According to TASK, a C vacancy near the interface of SiO2 on the polar faces of 4H-SiC (model 3) (1.2 Å into the 4H-SiC from interface 1, the Si face, (0001), of 4H-SiC against SiO2, at a site bonded to 4 Si) (remark: one site in one model; the defect moves or rebonds away from this site; the same calculation in HSE06 missed its lab check) has an effective correlation energy U_eff at charge state +1 of -0.63 eV and an effective correlation energy U_eff at charge state 0 of 1.88 eV.